Calculated properties

Compound	Space group	Functional	Bulk modulus [GPa]
monoclinic ordered In₀.₅Ga₀.₅S	C2/c, no. 15	r²SCAN+rVV10	27
ErCo3Si2	C2/m	DFT (r2SCAN)	145